Simulation summary

crystal; symmetry; method; min. optical phonon freq. at Γ (imag. as negative) [cm-1]; ρ_ab (phonon-limited, 300 K) [uOhm cm]; phonon-limited electrical resistivity ρ_c at 300 K [uOhm cm]; electron-phonon coupling constant λ; electronic mean free path at T = 300 K [nm]
Sc2ZrZn; No. 99; DFT-PBEsol; 111.2; 89.31; 116.9; 0.623; 1.702